| compound | case | theory | remark | quadrupole coupling C_Q of ¹⁷O [MHz] |
|---|---|---|---|---|
| low-density a-InGaZnO₄ model with ρ = 5.53 g·cm⁻³ | O atom (bonded to 3 In at 2.03 to 2.18 Å), pristine structure from quench run 5 | r2SCAN with semicore states | such values missed their lab check; a learned potential made the glass | 4.05 |